Relaxed structures from a DFT study of gaseous SbCl2(OSiMe3); name: dichloro(trimethylsiloxo)antimony

They can include metastable forms and fragments. An ion may have rearranged or come apart. Learned potentials proposed many of the starting structures.

The neutral form of SbCl2(OSiMe3) (3 C, 2 Cl, 9 H, 1 O, 1 Sb and 1 Si atoms, singlet), relaxed in ωB97X-D3(BJ):
17
pbc="F F F"
Sb 0.683 3.02 0.536
Cl 2.716 2.163 -0.25
Cl -0.246 3.45 -1.564
C -0.004 -0.136 -1.607
Si -0.203 -0.182 0.244
C 1.184 -1.144 1.034
C -1.857 -0.904 0.709
O -0.191 1.367 0.877
H -0.001 -1.166 -2.001
H -0.829 0.411 -2.087
H 0.941 0.343 -1.904
H 1.087 -1.148 2.131
H 2.163 -0.71 0.777
H 1.174 -2.191 0.689
H -1.993 -0.911 1.802
H -1.943 -1.942 0.348
H -2.679 -0.321 0.266

The cation of SbCl2(OSiMe3) (3 C, 2 Cl, 9 H, 1 O, 1 Sb and 1 Si atoms, charge +1, doublet), relaxed in ωB97X-D3(BJ):
17
pbc="F F F"
Sb -0.287 2.646 1.862
Cl 1.993 2.301 1.586
Cl -0.67 3.664 -0.172
C 0.519 0.571 -1.458
Si -0.419 -0.111 -0.036
C 1.17 -1.331 0.904
C -1.662 -1.431 -0.324
O -0.762 0.837 1.204
H 0.909 -0.239 -2.094
H -0.186 1.171 -2.06
H 1.34 1.228 -1.142
H 0.614 -1.729 1.76
H 1.879 -0.516 1.094
H 1.379 -2.014 0.072
H -2.008 -1.885 0.615
H -1.278 -2.21 -0.999
H -2.532 -0.954 -0.812

The anion of SbCl2(OSiMe3) (3 C, 2 Cl, 9 H, 1 O, 1 Sb and 1 Si atoms, charge -1, doublet), relaxed in ωB97X-D3(BJ):
17
pbc="F F F"
Sb 2.289 -0.957 -1.803
Cl 3.644 0.795 -0.453
Cl 0.428 -2.181 -3.121
C 0.314 0.55 1.933
Si -0.076 -0.129 0.23
C -0.292 1.297 -0.966
C -1.67 -1.115 0.295
O 1.138 -1.122 -0.232
H 0.436 -0.269 2.66
H 1.262 1.11 1.891
H -0.482 1.222 2.297
H -1.114 1.957 -0.638
H 0.633 1.894 -1.023
H -0.528 0.923 -1.975
H -1.879 -1.533 -0.703
H -2.523 -0.488 0.606
H -1.581 -1.955 1.002

The neutral form of SbCl(OSiMe3) (3 C, 1 Cl, 9 H, 1 O, 1 Sb and 1 Si atoms, doublet), relaxed in ωB97X-D3(BJ):
16
pbc="F F F"
Sb -2.146 -0.375 2.486
Cl -3.55 0.182 0.686
C 2.05 0.024 0.426
Si 0.201 0.044 0.19
C -0.314 1.528 -0.813
C -0.373 -1.535 -0.627
O -0.465 0.148 1.713
H 2.365 -0.845 1.025
H 2.388 0.935 0.945
H 2.569 -0.025 -0.546
H 0.159 1.507 -1.808
H -0.011 2.462 -0.313
H -1.406 1.552 -0.95
H -0.099 -2.417 -0.025
H 0.096 -1.647 -1.618
H -1.465 -1.539 -0.771

The cation of SbCl(OSiMe3) (3 C, 1 Cl, 9 H, 1 O, 1 Sb and 1 Si atoms, charge +1, singlet), relaxed in ωB97X-D3(BJ):
16
pbc="F F F"
Sb -1.364 0.804 2.904
Cl -0.015 2.595 2.593
C 1.686 -0.174 0.442
Si -0.086 -0.229 -0.092
C -0.62 1.267 -1.045
C -0.583 -1.826 -0.871
O -1.014 -0.179 1.396
H 1.936 -1.017 1.106
H 1.943 0.769 0.949
H 2.335 -0.254 -0.446
H -0.113 1.272 -2.024
H -0.357 2.207 -0.535
H -1.704 1.258 -1.24
H -0.334 -2.684 -0.227
H -0.048 -1.957 -1.826
H -1.663 -1.852 -1.085

The anion of SbCl(OSiMe3) (3 C, 1 Cl, 9 H, 1 O, 1 Sb and 1 Si atoms, charge -1, singlet), relaxed in ωB97X-D3(BJ):
16
pbc="F F F"
Sb -1.747 -1.221 2.446
Cl 0.145 -0.798 3.95
C 1.107 -0.944 -1.411
Si -0.072 -0.242 -0.117
C -1.487 0.596 -1.037
C 0.845 1.069 0.86
O -0.595 -1.481 0.794
H 0.598 -1.704 -2.028
H 1.968 -1.427 -0.921
H 1.488 -0.154 -2.081
H -1.119 1.411 -1.683
H -2.025 -0.131 -1.668
H -2.203 1.018 -0.313
H 1.2 1.879 0.198
H 1.711 0.629 1.381
H 0.185 1.498 1.63
